Calculated properties

Formula & System & Method & Remark & Result \\
\hline
an adlayer of CoCp on Co/Si-terminated CoSi(100) & 1.56 nm² cell & optB88-vdW//rev-vdW-DF2 & not checked against measurements; the program warned about an electronic state & E$_f$ per adsorbate at 1.3 nm⁻² (average, referenced to Co(s), CH$_4$(g) and H$_2$(g)) 4.29 eV; E$_f$ per adsorbate at 4.5 nm⁻² (average, referenced to Co(s), CH$_4$(g) and H$_2$(g)) 5.29 eV \\
Al-terminated Al$_3$Ta(110) with an adlayer of NH$_2$ & slab area 1.4 × 10⁻¹⁴ cm² per cell & optB88-vdW//rev-vdW-DF2 & not checked against measurements; the surface itself rearranges & E$_f$ per adsorbate at 8.6 nm⁻² (average, referenced to NH$_3$(g) and H$_2$(g)) -0.93 eV; E$_f$ per adsorbate at 11.5 nm⁻² (average, referenced to NH$_3$(g) and H$_2$(g)) -0.83 eV; E$_f$ per adsorbate at 12.9 nm⁻² (average, referenced to NH$_3$(g) and H$_2$(g)) -0.76 eV \\
(110) facet of RhAl, Al/Rh-terminated, with adsorbed C$_2$H$_5$ & slab area 1.01 × 10⁻¹⁴ cm² per cell & optB88-vdW//rev-vdW-DF2 & not checked against measurements & E$_f$ per adsorbate at 7.9 nm⁻² (average, referenced to CH$_4$(g) and H$_2$(g)) 1.69 eV; E$_f$ per adsorbate at 8.9 nm⁻² (average, referenced to CH$_4$(g) and H$_2$(g)) 1.90 eV \\
an adlayer of Cp on Si-terminated C54-TiSi2(111) & 1.82 nm² cell & RPBE//rev-vdW-DF2 & not checked against measurements & E$_f$ per adsorbate at 0.6 nm⁻² (average, referenced to CH$_4$(g) and H$_2$(g)) 6.81 eV; E$_f$ per adsorbate at 1.1 nm⁻² (average, referenced to CH$_4$(g) and H$_2$(g)) 6.84 eV; E$_f$ per adsorbate at 2.2 nm⁻² (average, referenced to CH$_4$(g) and H$_2$(g)) 6.89 eV; E$_f$ per adsorbate at 3.3 nm⁻² (average, referenced to CH$_4$(g) and H$_2$(g)) 7.10 eV; E$_f$ per adsorbate at 3.9 nm⁻² (average, referenced to CH$_4$(g) and H$_2$(g)) 7.18 eV; E$_f$ per adsorbate at 4.4 nm⁻² (average, referenced to CH$_4$(g) and H$_2$(g)) 7.26 eV \\
Ni(111) with an adlayer of Si atoms & slab area 0.85 × 10⁻¹⁴ cm² per cell & optB88-vdW//rev-vdW-DF2 & not checked against measurements; lies above a mixture of thinner and denser layers in rev-vdW-DF2 & E$_f$ per adsorbate at 4.7 nm⁻² (average, referenced to SiH$_4$(g) and H$_2$(g)) -0.80 eV; E$_f$ per adsorbate at 7.1 nm⁻² (average, referenced to SiH$_4$(g) and H$_2$(g)) -0.80 eV; E$_f$ per adsorbate at 9.4 nm⁻² (average, referenced to SiH$_4$(g) and H$_2$(g)) -0.82 eV \\
Si-terminated PtSi(011) bearing an OH adlayer (axes b < a < c) & slab area 1.58 × 10⁻¹⁴ cm² per cell & RPBE//rev-vdW-DF2 & not checked against measurements; the surface itself rearranges; lies above a mixture of thinner and denser layers in rev-vdW-DF2 & E$_f$ per adsorbate at 7.6 nm⁻² (average, referenced to H$_2$O(g) and H$_2$(g)) -0.81 eV; E$_f$ per adsorbate at 10.1 nm⁻² (average, referenced to H$_2$O(g) and H$_2$(g)) -0.60 eV \\
atomic Br adlayer on Si-terminated Mo$_3$Si(110) & slab area 1.35 × 10⁻¹⁴ cm² per cell & r2SCAN+rVV10//rev-vdW-DF2 & not checked against measurements; at best metastable in rev-vdW-DF2 & mean energy of formation per adsorbate from Br$_2$(g) at 11.8 per nm² -0.94 eV \\
an adlayer of atomic N on Al/Ni-terminated NiAl(110) & 0.94 nm² cell & optB88-vdW//rev-vdW-DF2 & not checked against measurements; the surface itself rearranges; at best metastable in rev-vdW-DF2; may be far too high, as forms that rebuild the surface were set aside & mean energy of formation per adsorbate from N$_2$(g) at 14.9 per nm² -0.04 eV \\